DFT results

According to r2SCAN+rVV10 shifted to the HSE06 gap, hexagonal LaHCl2 (No. 194) has a direct absorption edge (α = 1 μm⁻¹) of 5.69 eV, a theoretical absorption edge offset above Eg of 0.00 eV, a direct absorption edge (α = 10 μm⁻¹) of 5.71 eV, a linear absorption coefficient (direct transitions, 589 nm) of 0.00 per μm and a limiting efficiency of a 0.5-micrometre-thick solar cell based on the direct absorption spectrum of 0.0 %.
At the r2SCAN+rVV10 shifted to the HSE06 gap level, triclinic C7H5NO5Sr (No. 2) shows a direct absorption edge (α = 1 μm⁻¹) of 4.38 eV, a theoretical absorption edge offset above Eg of 0.10 eV, a direct absorption edge (α = 10 μm⁻¹) of 4.51 eV, a linear absorption coefficient (direct transitions, 589 nm) of 0.00 per μm and a limiting efficiency of a 0.5-micrometre-thick solar cell based on the direct absorption spectrum of 0.0 %.
According to r2SCAN+rVV10 shifted to the HSE06 gap, rhombohedral PuGaNa2Br6 (No. 146) has a direct absorption edge (α = 1 μm⁻¹) of 3.07 eV, a theoretical absorption edge offset above Eg of 0.23 eV, a direct absorption edge (α = 10 μm⁻¹) of 5.17 eV, a linear absorption coefficient (direct transitions, 589 nm) of 0.00 per μm and a limiting efficiency of a 0.5-micrometre-thick solar cell based on the direct absorption spectrum of 2.8 %.
According to r2SCAN shifted to the HSE06 gap, rhombohedral BeZnSe2 (No. 160) has a direct absorption edge (α = 1 μm⁻¹) of 3.46 eV, a theoretical absorption edge offset above Eg of 0.10 eV, a direct absorption edge (α = 10 μm⁻¹) of 4.48 eV, a linear absorption coefficient (direct transitions, 589 nm) of 0.00 per μm and a limiting efficiency of a 0.5-micrometre-thick solar cell based on the direct absorption spectrum of 1.3 %.